DFT results

When Rb2SrP4O12 (space group I-4) is calculated with DFT (r2SCAN), the distance to the next valence band is 0.00 eV.